Calculations on the (211) surface of tetragonal Mo5Si3 in I4/mcm with DFT (PBEsol) yield a WF of 4.61 eV. Calculations on Ti₃CaSr₂O₉ in No. 123 with DD-RSH-CAM with spin-orbit coupling yield a theoretical bandgap of 4.32 eV.